1. BaSiO3 (P212121), interstitial Ni: r2SCAN binding energy of one added Ni atom -3.02 eV, volume that one added Ni atom takes up 18.7 Å³, change of the cell's net moment with one Ni atom added 0.00 μB
2. CuGeAsS (R3m): HSE06 energy of formation -0.28 eV/atom
3. CrGe₇As₈Te₂₀ (P1): r²SCAN+rVV10 energy of formation -0.02 eV/atom
4. HoGa (Pm-3m): r2SCAN volume 22.0 Å³/atom
5. BaCu (P63/mmc): r²SCAN+rVV10 volume 34.8 Å³/atom
6. Ag8In2Sn (C2/m): r2SCAN density 9.76 g/cm³, energy above competing phases 33 meV/atom, cohesive energy 2.82 eV/atom, states at Fermi level 0.27 per eV per atom
7. YAsO₃ (P2₁/m): r2SCAN volume 12.6 Å³/atom
8. hR24-tungsten triboride (R3̄m): RPA on RPBE's orbitals, for r²SCAN+rVV10's lowest face surface energy by the RPA 3.14 J/m²
9. YMn₇O₁₂ (Im3̄), (211)-oriented surface: r2SCAN surface energy 1.22 J/m2
10. SbTe2F6 (P-1): G0W0 with spin-orbit coupling calculated band gap 2.29 eV
11. Ba8CrRh7F40 (P-1), (10-1) surface: r2SCAN (remark: may be polar) surface energy 0.50 J/m2
12. sulvanite-type copper tantalum selenide: r2SCAN energy of formation -0.60 eV/atom